Computed values

formula & system & method & remark & shortest Hf–O bond length [Å] & d$_{max}$(Hf–O) [Å] & shortest Hf–F bond length [Å] & d$_{max}$(Hf–F) [Å] & bonded Hf–H distance [Å] \\
\hline
surface-fluorinated ($\bar{1}$11)-oriented monoclinic HfO$_{2}$ (fluorine areal density 18.3 nm⁻²) & surface Hf atom (bonded to 3 O, 4 F and H; 2.2 Å below the adsorbate-free surface's top heavy atom) beside intact adsorbed trisilylamine, surface concentration Γ = 0.76 nm⁻² & r2SCAN+rVV10 & the surface is metastable, as it has a lower form; a bond of the surface opens & 1.96 & 2.25 & 2.03 & 2.37 & 2.14 \\